Simulation summary

Within HSE06 + transition-state theory with r²SCAN prefactors, hydrogen interstitial (H_i) in amorphous In-Zn oxide with In:Zn = 2:1 (168-atom model no. 4) (remark: a learned potential made the glass; the activation energy is too high, to judge by measurements) is found to have a log₁₀(D / cm² s⁻¹) in charge state +1 at 100 °C of -19.6, a log₁₀(D / cm² s⁻¹) in charge state +1 at 200 °C of -15.8, a log₁₀(D / cm² s⁻¹) in charge state +1 at 300 °C of -13.3 and a log₁₀(D / cm² s⁻¹) in charge state +1 at 400 °C of -11.5.
H_i in a-In-Ga-Zn-O (In:Ga:Zn = 3:2:1) (sample mean) was studied in HSE06 (relaxed in HSE06) + transition-state theory with r²SCAN prefactors (remark: a learned potential made the glass; the activation energy is too high, to judge by measurements), where its log₁₀ D_eff (cm² s⁻¹) at 100 °C, accounting for trapping in charge state -1, with the Fermi level at the conduction-band minimum equals -17.4, its log₁₀ D_eff (cm² s⁻¹) at 200 °C, accounting for trapping in charge state -1, with the Fermi level at the conduction-band minimum equals -14.0, its log₁₀ D_eff (cm² s⁻¹) at 300 °C, accounting for trapping in charge state -1, with the Fermi level at the conduction-band minimum equals -11.8 and its log₁₀ D_eff (cm² s⁻¹) at 400 °C, accounting for trapping in charge state -1, with the Fermi level at the conduction-band minimum equals -10.3.
H_i in a-In-Ga-Zn-O (In:Ga:Zn = 1:3:2) (168-atom model no. 8) was studied in HISS + transition-state theory with r²SCAN prefactors (remark: a learned potential made the glass; the activation energy is too high, to judge by measurements), where its log₁₀ D_eff (cm² s⁻¹) at 100 °C, accounting for trapping in charge state -1, with the Fermi level at the conduction-band minimum equals -26.2, its log₁₀ D_eff (cm² s⁻¹) at 200 °C, accounting for trapping in charge state -1, with the Fermi level at the conduction-band minimum equals -20.9, its log₁₀ D_eff (cm² s⁻¹) at 300 °C, accounting for trapping in charge state -1, with the Fermi level at the conduction-band minimum equals -17.4 and its log₁₀ D_eff (cm² s⁻¹) at 400 °C, accounting for trapping in charge state -1, with the Fermi level at the conduction-band minimum equals -14.9.
an O vacancy in amorphous InGaZnO4 of low density (5.24 g/cm³) (168-atom sample no. 2) was studied in HSE06 + transition-state theory with r²SCAN prefactors (remark: a learned potential made the glass; not checked against measurements), where its log₁₀(D / cm² s⁻¹) in charge state +2 at 100 °C equals -22.8, its log₁₀(D / cm² s⁻¹) in charge state +2 at 200 °C equals -18.4, its log₁₀(D / cm² s⁻¹) in charge state +2 at 300 °C equals -15.6 and its log₁₀(D / cm² s⁻¹) in charge state +2 at 400 °C equals -13.7.
Within DD-PBE0 + transition-state theory with r²SCAN prefactors, interstitial H in amorphous Ga2O3 (180-atom sample no. 8) (remark: a learned potential made the glass; the activation energy is too high, to judge by measurements) is found to have a log₁₀ D_eff (cm² s⁻¹) at 100 °C, accounting for trapping in charge state -1, with the Fermi level at the conduction-band minimum of -31.6, a log₁₀ D_eff (cm² s⁻¹) at 200 °C, accounting for trapping in charge state -1, with the Fermi level at the conduction-band minimum of -25.3, a log₁₀ D_eff (cm² s⁻¹) at 300 °C, accounting for trapping in charge state -1, with the Fermi level at the conduction-band minimum of -21.1 and a log₁₀ D_eff (cm² s⁻¹) at 400 °C, accounting for trapping in charge state -1, with the Fermi level at the conduction-band minimum of -18.2.
Within HSE06 (relaxed in HSE06) + transition-state theory with r²SCAN prefactors, interstitial H in amorphous Ga-Zn oxide (Ga:Zn = 1:1) (162-atom sample no. 1) (remark: a learned potential made the glass; the activation energy is too high, to judge by measurements) is found to have a log₁₀(D / cm² s⁻¹) in charge state +1 at 100 °C of -18.0, a log₁₀(D / cm² s⁻¹) in charge state +1 at 200 °C of -14.3, a log₁₀(D / cm² s⁻¹) in charge state +1 at 300 °C of -11.9 and a log₁₀(D / cm² s⁻¹) in charge state +1 at 400 °C of -10.2.
Within HISS + transition-state theory with r²SCAN prefactors, H_i in a-In-Ga-Zn-O (In:Ga:Zn = 2:2:1) (168-atom model no. 8) (remark: a learned potential made the glass; the activation energy is too high, to judge by measurements) is found to have a log₁₀(D / cm² s⁻¹) in charge state +1 at 100 °C of -18.9, a log₁₀(D / cm² s⁻¹) in charge state +1 at 200 °C of -15.1, a log₁₀(D / cm² s⁻¹) in charge state +1 at 300 °C of -12.5 and a log₁₀(D / cm² s⁻¹) in charge state +1 at 400 °C of -10.8.
Within HISS + transition-state theory with r²SCAN prefactors, V_O in a-In-Ga-Zn-O (In:Ga:Zn = 2:1:3) (162-atom model no. 7) (remark: a learned potential made the glass; not checked against measurements) is found to have a log₁₀(D / cm² s⁻¹) in charge state +2 at 100 °C of -25.1, a log₁₀(D / cm² s⁻¹) in charge state +2 at 200 °C of -19.8, a log₁₀(D / cm² s⁻¹) in charge state +2 at 300 °C of -16.4 and a log₁₀(D / cm² s⁻¹) in charge state +2 at 400 °C of -14.0.
O-vacancy defect in amorphous In2O3 (180-atom model no. 7) was studied in HISS + transition-state theory with r²SCAN prefactors (remark: a learned potential made the glass; not checked against measurements; the highest saddle's energy is only estimated; corrected for the glass's own relaxation), where its log₁₀(D / cm² s⁻¹) in charge state +2 at 100 °C equals -22.6, its log₁₀(D / cm² s⁻¹) in charge state +2 at 200 °C equals -17.9, its log₁₀(D / cm² s⁻¹) in charge state +2 at 300 °C equals -14.9 and its log₁₀(D / cm² s⁻¹) in charge state +2 at 400 °C equals -12.7.
missing oxygen atom in amorphous In-Zn oxide with an In-to-Zn atomic ratio of 5:1 (174-atom model no. 3) was studied in r²SCAN + transition-state theory (remark: a learned potential made the glass; not checked against measurements; corrected for the glass's own relaxation), where its log₁₀(D / cm² s⁻¹) in charge state +2 at 100 °C equals -15.8, its log₁₀(D / cm² s⁻¹) in charge state +2 at 200 °C equals -12.6, its log₁₀(D / cm² s⁻¹) in charge state +2 at 300 °C equals -10.6 and its log₁₀(D / cm² s⁻¹) in charge state +2 at 400 °C equals -9.1.
Within HSE06 + transition-state theory with r²SCAN prefactors, H_i in a-In-Ga-Zn-O (In:Ga:Zn = 2:1:1) (171-atom model no. 5) (remark: a learned potential made the glass; the activation energy is too high, to judge by measurements) is found to have a log₁₀(D / cm² s⁻¹) in charge state +1 at 100 °C of -22.3, a log₁₀(D / cm² s⁻¹) in charge state +1 at 200 °C of -17.8, a log₁₀(D / cm² s⁻¹) in charge state +1 at 300 °C of -14.9 and a log₁₀(D / cm² s⁻¹) in charge state +1 at 400 °C of -12.9.
V_O in a-In-Ga-Zn-O (In:Ga:Zn = 1:4:1) (174-atom model no. 1) was studied in HISS + transition-state theory with r²SCAN prefactors (remark: a learned potential made the glass; not checked against measurements; corrected for the glass's own relaxation; a lower path may be missing), where its log₁₀ D_eff (cm² s⁻¹) at 100 °C, accounting for trapping in charge state 0, with the Fermi level at the conduction-band minimum equals -35.4, its log₁₀ D_eff (cm² s⁻¹) at 200 °C, accounting for trapping in charge state 0, with the Fermi level at the conduction-band minimum equals -28.6, its log₁₀ D_eff (cm² s⁻¹) at 300 °C, accounting for trapping in charge state 0, with the Fermi level at the conduction-band minimum equals -24.2 and its log₁₀ D_eff (cm² s⁻¹) at 400 °C, accounting for trapping in charge state 0, with the Fermi level at the conduction-band minimum equals -21.1.
Within DD-PBE0 + transition-state theory with r²SCAN prefactors, hydrogen interstitial (H_i) in amorphous In-Zn oxide with In:Zn = 1:1 (162-atom model no. 5) (remark: a learned potential made the glass; the activation energy is too high, to judge by measurements) is found to have a log₁₀(D / cm² s⁻¹) in charge state +1 at 100 °C of -19.0, a log₁₀(D / cm² s⁻¹) in charge state +1 at 200 °C of -15.1, a log₁₀(D / cm² s⁻¹) in charge state +1 at 300 °C of -12.6 and a log₁₀(D / cm² s⁻¹) in charge state +1 at 400 °C of -10.9.
missing oxygen atom in amorphous In-Ga oxide with an In-to-Ga atomic ratio of 3:1 (180-atom model no. 8) was studied in DD-PBE0 + transition-state theory with r²SCAN prefactors (remark: a learned potential made the glass; not checked against measurements; the highest saddle's energy is only estimated; corrected for the glass's own relaxation), where its log₁₀(D / cm² s⁻¹) in charge state +2 at 100 °C equals -21.5, its log₁₀(D / cm² s⁻¹) in charge state +2 at 200 °C equals -16.8, its log₁₀(D / cm² s⁻¹) in charge state +2 at 300 °C equals -13.8 and its log₁₀(D / cm² s⁻¹) in charge state +2 at 400 °C equals -11.7.
missing oxygen atom in amorphous Ga-Zn oxide with an Ga-to-Zn atomic ratio of 2:1 (168-atom model no. 2) was studied in HSE06 (relaxed in HSE06) + transition-state theory with r²SCAN prefactors (remark: a learned potential made the glass; not checked against measurements), where its log₁₀ D_eff (cm² s⁻¹) at 100 °C, accounting for trapping in charge state 0, with the Fermi level at the conduction-band minimum equals -30.5, its log₁₀ D_eff (cm² s⁻¹) at 200 °C, accounting for trapping in charge state 0, with the Fermi level at the conduction-band minimum equals -24.0, its log₁₀ D_eff (cm² s⁻¹) at 300 °C, accounting for trapping in charge state 0, with the Fermi level at the conduction-band minimum equals -19.8 and its log₁₀ D_eff (cm² s⁻¹) at 400 °C, accounting for trapping in charge state 0, with the Fermi level at the conduction-band minimum equals -16.8.
Within DD-PBE0 + transition-state theory with r²SCAN prefactors, H_i in a-In-Ga-Zn-O (In:Ga:Zn = 5:1:3) (168-atom model no. 2) (remark: a learned potential made the glass; the activation energy is too high, to judge by measurements) is found to have a log₁₀(D / cm² s⁻¹) in charge state +1 at 100 °C of -22.3, a log₁₀(D / cm² s⁻¹) in charge state +1 at 200 °C of -17.5, a log₁₀(D / cm² s⁻¹) in charge state +1 at 300 °C of -14.5 and a log₁₀(D / cm² s⁻¹) in charge state +1 at 400 °C of -12.4.